{"compound": "Co1 Mn1 Ta2", "space_group": "Fm-3m, no. 225", "method": "r²SCAN", "Ta atomic magnetic moment μ(Ta) [Bohr magnetons]": 0.05, "Mn atomic magnetic moment μ(Mn) [Bohr magnetons]": 0.13, "Co atomic magnetic moment μ(Co) [Bohr magnetons]": 1.58}
{"compound": "(NH4)2CrF5·6H2O", "space_group": "P-3c1, no. 165", "method": "r2SCAN+U+rVV10", "Cr atomic magnetic moment μ(Cr) [Bohr magnetons]": 2.47}